Calculations on gallium-site iridium (Ir_Ga) in gallium(III) phosphide with G0W0 from r²SCAN + r²SCAN relaxation energies (remark: spin-orbit coupling matters here, and is left out; less sure for a partly filled d or f shell; not converged with the cell's size; not checked against measurements) yield a (+/0) CTL above the VBM of 0.77 eV and an acceptor ionization energy (0/-) of 1.42 eV.